{"formula": "defect chalcopyrite cadmium aluminum sulfide", "xc": "DD-r2SCANH with spin-orbit coupling", "excess of the least direct gap over the band gap by DD-r2SCANH [eV]": 0.06}
{"formula": "orthorhombic RbBi2IF6", "sg": "Cmmm", "xc": "DD-r2SCANH with spin-orbit coupling", "excess of the least direct gap over the band gap by DD-r2SCANH [eV]": 0.23}
{"formula": "triclinic Na5B3O6(C2O4)", "sg": "P-1", "xc": "DD-r2SCANH", "excess of the least direct gap over the band gap by DD-r2SCANH [eV]": 0.06}
{"formula": "chalcopyrite silver aluminum diselenide", "xc": "DD-r2SCANH with spin-orbit coupling", "excess of the least direct gap over the band gap by DD-r2SCANH [eV]": 0.00}
{"formula": "tetragonal Rb8(O2)Br6", "sg": "I4/mmm", "xc": "DD-r2SCANH with spin-orbit coupling", "excess of the least direct gap over the band gap by DD-r2SCANH [eV]": 0.02}
{"formula": "tetragonal BeGeN2", "sg": "P41212", "xc": "DD-r2SCANH with spin-orbit coupling", "excess of the least direct gap over the band gap by DD-r2SCANH [eV]": 0.06}
{"formula": "tetragonal LaYV2O8", "sg": "I-4m2", "xc": "DD-r2SCANH with spin-orbit coupling", "excess of the least direct gap over the band gap by DD-r2SCANH [eV]": 0.01}
{"formula": "tetragonal Cs2NbOF5", "sg": "I4mm", "xc": "DD-r2SCANH with spin-orbit coupling", "excess of the least direct gap over the band gap by DD-r2SCANH [eV]": 0.01}
{"formula": "BaB2O2F4", "sg": "P21/c", "xc": "DD-r2SCANH with spin-orbit coupling", "excess of the least direct gap over the band gap by DD-r2SCANH [eV]": 0.00}
{"formula": "rhombohedral K3B6O10Cl (KBOC)", "sg": "R3m", "xc": "DD-r2SCANH", "excess of the least direct gap over the band gap by DD-r2SCANH [eV]": 0.00}
{"formula": "rhombohedral Zn3SeO6", "sg": "R3", "xc": "DD-r2SCANH with spin-orbit coupling", "excess of the least direct gap over the band gap by DD-r2SCANH [eV]": 0.07}
{"formula": "orthorhombic Ba3Cu2S2F4", "sg": "Fmmm", "xc": "DD-r2SCANH with spin-orbit coupling", "excess of the least direct gap over the band gap by DD-r2SCANH [eV]": 0.00}
{"formula": "NaAcO2", "sg": "I41/amd", "xc": "DD-r2SCANH with spin-orbit coupling", "excess of the least direct gap over the band gap by DD-r2SCANH [eV]": 0.00}
{"formula": "Cs2TiI2Br4", "sg": "I4/mmm", "xc": "DD-r2SCANH with spin-orbit coupling", "excess of the least direct gap over the band gap by DD-r2SCANH [eV]": 0.05}
{"formula": "orthorhombic Cs2O2 (caesium peroxide)", "sg": "Immm", "xc": "DD-r2SCANH with spin-orbit coupling", "excess of the least direct gap over the band gap by DD-r2SCANH [eV]": 0.06}
{"formula": "orthorhombic PbSO4 (lead sulphate)", "sg": "Cmcm", "xc": "DD-r2SCANH with spin-orbit coupling", "excess of the least direct gap over the band gap by DD-r2SCANH [eV]": 0.07}
{"formula": "triclinic Na4PbO4 (sodium orthoplumbate)", "sg": "P-1", "xc": "DD-r2SCANH with spin-orbit coupling", "excess of the least direct gap over the band gap by DD-r2SCANH [eV]": 0.00}
{"formula": "cubic Si3P2H6", "sg": "I213", "xc": "DD-r2SCANH", "excess of the least direct gap over the band gap by DD-r2SCANH [eV]": 0.07}
{"formula": "K4Na2TeO6", "sg": "P21/c", "xc": "DD-r2SCANH with spin-orbit coupling", "excess of the least direct gap over the band gap by DD-r2SCANH [eV]": 0.00}
{"formula": "hexagonal LiClO4·3H2O", "sg": "P63mc", "xc": "DD-r2SCANH", "excess of the least direct gap over the band gap by DD-r2SCANH [eV]": 0.00}
{"formula": "monoclinic K2HfO3", "sg": "C2/m", "xc": "DD-r2SCANH with spin-orbit coupling", "excess of the least direct gap over the band gap by DD-r2SCANH [eV]": 0.00}
{"formula": "cubic Hg2Zn2OF6", "sg": "Fd-3m", "xc": "DD-r2SCANH with spin-orbit coupling", "excess of the least direct gap over the band gap by DD-r2SCANH [eV]": 0.00}
{"formula": "tetragonal Li2LuYO4", "sg": "I-4m2", "xc": "DD-r2SCANH with spin-orbit coupling", "excess of the least direct gap over the band gap by DD-r2SCANH [eV]": 0.00}
{"formula": "monoclinic LuBiF6", "sg": "P21/m", "xc": "DD-r2SCANH with spin-orbit coupling", "excess of the least direct gap over the band gap by DD-r2SCANH [eV]": 0.19}